Calculated properties

r2SCANh predicts that trigonal Lu₂Cu₆ScIn₃O₁₂ [P3̄1m] has a calculated electronic band gap of 1.80 eV.